DFT results

Calculations on a neutral aluminum-site vacancy in ordered Ga₀.₇₅Al₀.₂₅N (#156) (supercell size: 32 atoms, reference: pure elements) with PBE (remark: doubtful) yield a ΔE_f of 8.7 eV. Calculations on a neutral manganese-site vacancy in manganese pyrovanadate (#12) (supercell size: 33 atoms, reference: pure elements) with r2SCAN+rVV10 (remark: doubtful: it includes the strain energy of another functional's geometry) yield a ΔE_f of 3.6 eV.